compound & symmetry & functional & remark & magnetic moment [Bohr magnetons per atom] \\
\hline
δ-AlO(OH) & Pmn21, orthorhombic & r²SCAN+rVV10 & - & 0.0 \\
CsAuS2 & P4/mbm, tetragonal & r²SCAN+rVV10 & - & 0.0 \\
CsTaP2 & I-42d & r2SCAN & - & 0.0 \\
LaReH9 & P-6m2, hexagonal & PBEsol & the magnetic order is undecided & 0.0 \\
LiVN2 & I-42d, tetragonal & r2SCAN & - & 0.0 \\
HgAl2O4 & Fd-3m, cubic & r2SCAN & - & 0.0 \\
TlInSiS4 & I222, orthorhombic & r²SCAN+rVV10 & - & 0.0 \\
KBi2CuS4 & Cm & r²SCAN+rVV10 & - & 0.0 \\
Cs2SbAs2 & C2/m, monoclinic & r²SCAN+rVV10 & - & 0.0 \\
Ti2Fe3Sn & P-3m1, trigonal & r2SCAN & - & 0.7 \\
Na2SnBi & P4/mmm, tetragonal & r²SCAN+rVV10 & - & 0.0 \\
Tl3NbO4 & P-3, trigonal & r2SCAN & - & 0.0 \\
TlF & P-43m, cubic & r²SCAN+rVV10 & - & 0.0 \\
BaSmNi2O6 & P4/mmm & r2SCAN & 4f moments left out & 0.1 \\
Sn4Br7Cl & Pm, monoclinic & r²SCAN+rVV10 & - & 0.0 \\
GaAlSb2 & P-4m2 & r2SCAN & - & 0.0 \\